Calculated properties

Crystal, Symmetry, Method, Remark, Result
RbRuCl6, No. 66, r2SCAN+rVV10, -, density of states effective mass for electrons 5.3 mₑ; Nc at room temperature 3e+20 cm⁻³; energy difference from the first conduction band to the next with the same spin 0.00 eV; effective mass (holes) 3.2 mₑ; DOS effective mass m*_DOS (holes) 7.2 mₑ; NV (300 K) 4.8e+20 cm⁻³
CaAgSn, No. 187, r2SCAN, -, second-order elastic constant C11 132 GPa; second-order elastic constant C12 44.3 GPa; second-order elastic constant C13 24.3 GPa; second-order elastic constant C33 63.5 GPa; second-order elastic constant C44 25.1 GPa
NaEr(SO4)2, P21/m, r2SCAN, -, shortest S–O distance 1.45 Å; shortest Er–O distance 2.23 Å; shortest Na–O distance 2.27 Å
YNi2Sn2, No. 139, r2SCAN, -, reflectance trough wavelength 650 nm; dip reflectance 35 %
RuMo2Se4, P1, r2SCAN, -, effective mass of electrons 3.10 mₑ
CrIrGa2, No. 225, r2SCAN, elastically unstable, calculated density 11.3 g/cm3
NbVMn2, No. 51, r2SCAN, -, average net Bader charge per Nb atom 0.50 e; average net Bader charge per V atom 0.59 e; average net Bader charge per Mn atom -0.55 e
ScRhIn, No. 189, r2SCAN, -, bulk modulus B 118 GPa
C15H12N2O6, No. 2, r2SCAN+rVV10, -, shortest C–H distance 1.08 Å; shortest C–O distance 1.21 Å; shortest O–N distance 1.23 Å; smallest carbon–carbon separation d_min 1.38 Å; shortest C–N distance 1.40 Å
Hf5B6, Cmmm, r2SCAN, -, ΔEf -0.86 eV per atom
TiCr2Ni9, No. 123, r2SCAN, -, shortest Cr–Ni distance 2.48 Å; smallest nickel–nickel separation d_min 2.50 Å; shortest Ti–Ni distance 2.51 Å
PdRhIrO6, No. 163, HSE06, -, largest sphere-integrated Ir moment magnitude 0.81 μB; largest sphere-integrated Pd moment magnitude 0.47 μB; largest sphere-integrated Rh moment magnitude 0.26 μB; largest sphere-integrated O moment magnitude 0.17 μB
Au3GaSn, No. 12, r2SCAN, -, real part of the dielectric constant at a wavelength of 633 nm -20; imaginary permittivity ε″ at 633 nm 21
Pt2CuAu8, C2/m, r2SCAN, -, "plasma energy 6.30 eV; vF,rms 8.99 ×10⁵ m/s; ρ0 × λ 11.7 ×10⁻¹⁶ Ω m²; lowest free-carrier plasma energy 6.06 eV; plasma frequency along the direction where it is highest 6.65 eV; resistivity–mean free path product along the best axis 10.8 ×10⁻¹⁶ Ω m²"
Tb2Tl, No. 59, r2SCAN, -, ΔEf -0.40 eV per atom
MgPtAu2, No. 119, r2SCAN, -, electronic DOS at the Fermi energy 0.23 per eV per atom